Calculated properties

1. LaNiO6I [P312]: DFT (PBEsol) bulk modulus 134 GPa
2. palladium boride Pd4B [R-3m]: r2SCAN meta-GGA volume 13.8 Å³ per atom